formula; system; method; remark; Al 2p3/2 core ionization energy (relative to the vacuum level of the surface with no adsorbate, calibrated using one experimental peak) [eV]
amorphous Al2O3 with 7.2 OH per nm²; "surface Al atom (bonded to 4 O, and to C of the adsorbate; 1.5 Å below the adsorbate-free surface's top heavy atom) beside intact adsorbed CH2, coverage 0.90 per nm²"; PBEsol ΔSCF on r²SCAN+rVV10 geometries; "one small patch, and a learned potential made the glass; the surface is metastable, as it has a lower form; its calibration, in a metal, may not carry over; at best metastable, as a reacted form is lower; a bond of the surface opens"; 79.14